Calculated properties

- Au (space group Fm-3m), substitutional Mo (MoAu): PBEsol on r²SCAN geometries local magnetic moment on Mo 1.16 μ_B
- Rh (space group Fm-3m), solute Mo on the (111) surface, unreconstructed, with the B step (close-packed, with a triangular microfacet), on the vicinal (332) surface with terraces 12.3 Å wide, one Mo per 8.0 Å of step, with Mo in place of a top-layer Rh atom in the terrace's middle: PBEsol local magnetic moment on Mo 0.0 μ_B